Simulation summary

Task: estimate the DFT (PBE) result for Zr on the Ti site (Zr_Ti) in TiAlO3 [R-3] (substitution level 1/8).
Answer: substitution energy -0.26 eV

Q: What does TPSS give for the (010) surface of Pb5S3Se2 [Immm] (6.1 Å film) (remark: doubtful: it includes the strain energy of another functional's geometry)?
A: The surface energy is 0.11 J/m2.

Q: What does r²SCAN+rVV10 give for a 2D form of Ti2N2ClBr [Pmm2] (3 ML)?
A: The computed band gap is 0.18 eV.

Task: estimate the r2SCAN meta-GGA result for In on the Cd site (In_Cd) in chalcopyrite CdSiAs2 [I-42d] (substitution level 1/8).
Answer: lattice constant a 5.954 Å, lattice constant c 10.90 Å, mean distance from the doped site to its 4 nearest neighbours 2.671 Å and change in volume per atom 0.780 %